Calculations on BaZrO3 (perovskite, 8 f.u.) with 1 Bi-for-Ba and 1 Li-for-Ba substitutions (most stable ordering identified (P4mm), optimized at zero stress) with r²SCAN+rVV10 (remark: not checked against measurements) yield a VBM O fraction of 0.99, a proportion of the conduction band edge derived from zirconium states of 0.86, a proportion of the conduction band edge derived from oxygen states of 0.08 and a proportion of the conduction band edge derived from barium states of 0.05. Calculations on rock-salt MgO with 2 Ga for Mg and 1 Mg vacancy in 16 formula units (lowest arrangement found, stress-free, space group I4/mmm) with r²SCAN+rVV10 (remark: not checked against measurements) yield a VBM O fraction of 0.95. With r²SCAN+rVV10, we obtain for an anatase TiO2 supercell of 16 formula units with 3 Sb and 1 Li substituting for Ti (minimum-energy configuration among those examined, symmetry C2, at zero applied stress) (remark: not checked against measurements) a VBM O fraction of 0.97, a proportion of the conduction band edge derived from titanium states of 0.91 and a proportion of the conduction band edge derived from oxygen states of 0.08. With r²SCAN+rVV10, we obtain for perovskite BaTiO3 with 2 Sr for Ba and 2 Hf for Ti in 8 formula units (one quasi-random cell, stress-free, space group Cm) (remark: not checked against measurements) a VBM O fraction of 0.99, a proportion of the conduction band edge derived from titanium states of 0.84, a proportion of the conduction band edge derived from hafnium states of 0.07 and a proportion of the conduction band edge derived from oxygen states of 0.07. With r²SCAN+rVV10, we obtain for anatase-type TiO2 with 2 substitutional W and 1 vacancy, all on the Ti sublattice, per 16-formula-unit cell (minimum-energy configuration among those examined, symmetry C2, at zero applied stress) (remark: not checked against measurements) a VBM O fraction of 0.97, a proportion of the conduction band edge derived from titanium states of 0.81, a proportion of the conduction band edge derived from tungsten states of 0.14 and a proportion of the conduction band edge derived from oxygen states of 0.05.